First-principles data

Task: estimate the r2SCAN+rVV10 result for a Pd(111) coating on Mo₂C(110).
Answer: work of separation 4.18 J m-2, W_adh (upper limit 2 × metal surface energy) 3.78 J m-2, Young's contact angle 0 deg and interface distance d_int 1.79 Å